DFT results

Compound	Space group	Case	Method	Remark	Result
GaInZn2Ag2	Pm	-	GGA-PBEsol	-	DOS near EF (about ±0.4 eV) 0.320 states/eV per atom; energy of mixing ΔE_mix (reference states: AgZnGa and AgZnIn, both in space group P3m1) 4.723 meV/atom
In9La2Ca	P4/mmm	neutral lanthanum vacancy defect (VLa), 24-atom supercell	MS0	-	DOS near EF (about ±0.4 eV) 0.518 states/eV per atom
RhNiCo2Ru2	Pmm2	-	GGA-PBEsol	-	DOS near EF (about ±0.4 eV) 1.331 states/eV per atom; DOS spin polarization near EF -19.33 %; max. atomic spin moment ms 1.540 μ_B; energy of mixing ΔE_mix (reference states: RuCoNi and RuCoRh, both in space group Pmm2) 8.539 meV/atom
NiPdGe	P4/nmm	nickel-site gallium (GaNi), 25% Ga-doped	GGA-PBEsol	-	DOS near EF (about ±0.4 eV) 0.539 states/eV per atom
In4AlN3P2	R3m	C substituting for N (next to 4 In), 11.1% C	r²SCAN	-	DOS near EF (about ±0.4 eV) 0.092 states/eV per atom
Ge3Sb2SeTe5	Cm	neutral interstitial copper atom (Cu_i), 33-atom supercell	MS1	-	DOS near EF (about ±0.4 eV) 0.356 states/eV per atom
Cu5RuTi6	Cmm2	-	DFT-LDA	-	DOS near EF (about ±0.4 eV) 0.801 states/eV per atom
Al4CoRhRu2	R3m	ruthenium-site iron (FeRu) (8-fold site), 1 out of 8	r²SCAN	doubtful	DOS near EF (about ±0.4 eV) 0.321 states/eV per atom; DOS spin polarization near EF -7.52 %; net spin magnetisation per cell 1.737 μ_B; max. atomic spin moment ms 2.443 μ_B
W3Ta2S9Se	R3m	neutral sulfur vacancy defect (VS) (site 5 of 9), 45-atom supercell	rVV10	-	DOS near EF (about ±0.4 eV) 0.266 states/eV per atom
AlMg2Ca3	Cmmm	neutral aluminum vacancy defect (VAl), 36-atom supercell	r²SCAN	-	DOS near EF (about ±0.4 eV) 0.664 states/eV per atom
Ni2CoTiSi2	P2_1/m	neutral nickel vacancy defect (VNi) (4-fold site), 24-atom supercell	HISS	-	DOS near EF (about ±0.4 eV) 0.362 states/eV per atom
AlPtY2	P4/mmm	-	GGA-PBEsol	-	DOS near EF (about ±0.4 eV) 0.483 states/eV per atom
inverse Heusler CoFe2Ge	-	cobalt-site gallium (GaCo), 1 out of 8	rVV10	-	DOS near EF (about ±0.4 eV) 0.635 states/eV per atom; DOS spin polarization near EF -7.86 %; net spin magnetisation per cell 39.52 μ_B; max. atomic spin moment ms 2.609 μ_B
Rh3Ir	Pmmm	neutral rhodium on the iridium site (RhIr), 32-atom supercell	optPBE-vdW	-	DOS near EF (about ±0.4 eV) 1.278 states/eV per atom
Al3FeLa3Si2	P31m	neutral lanthanum vacancy defect (VLa), 27-atom supercell	GGA-PBEsol	doubtful: the cell isn't fully relaxed	DOS near EF (about ±0.4 eV) 0.617 states/eV per atom; DOS spin polarization near EF -2.39 %; net spin magnetisation per cell 0.207 μ_B; max. atomic spin moment ms 1.616 μ_B
Pt2V3Ti3	R32	-	r²SCAN	-	DOS near EF (about ±0.4 eV) 0.802 states/eV per atom; GH 104.2 GPa; Hill Young's modulus EH 266.7 GPa; energy of mixing ΔE_mix (reference states: Ti3Pt and V3Pt, both in space group Pm-3n) -23.85 meV/atom; VRH Poisson's ratio 0.280; longitudinal wave velocity of the polycrystalline aggregate 5.927 km/s
In8Pt6Si	R-3	-	HSE	-	DOS near EF (about ±0.4 eV) 0.199 states/eV per atom
Hf2STe3	Pm	Sb substituting for Te (site 2 of 3), 1 in 12	r²SCAN	-	DOS near EF (about ±0.4 eV) 0.230 states/eV per atom
CoBaSi	P4/nmm	-	SOGGA	-	DOS near EF (about ±0.4 eV) 0.730 states/eV per atom; DOS spin polarization near EF -1.47 %; max. atomic spin moment ms 0.018 μ_B
Fe2RuScC	P4/mmm	neutral ruthenium vacancy defect (VRu), 30-atom supercell	N12	-	DOS near EF (about ±0.4 eV) 0.996 states/eV per atom; DOS spin polarization near EF -43.81 %; net spin magnetisation per cell 14.67 μ_B; max. atomic spin moment ms 1.555 μ_B
NiIrSi	F-43m	silicon-site zinc (ZnSi), 1 out of 8	HSE	-	DOS near EF (about ±0.4 eV) 0.377 states/eV per atom
CaVB4	P6/mmm	-	mBEEF	-	DOS near EF (about ±0.4 eV) 0.339 states/eV per atom
ordered Ta0.4375Nb0.5625	Pm-3m	-	r²SCAN+SOC	-	DOS near EF (about ±0.4 eV) 1.385 states/eV per atom
Zr2Fe2In	P4/mbm	Ti substituting for Zr, 1 in 12	GGA-PBEsol	-	DOS near EF (about ±0.4 eV) 0.944 states/eV per atom; DOS spin polarization near EF -19.40 %; net spin magnetisation per cell 15.06 μ_B; max. atomic spin moment ms 1.579 μ_B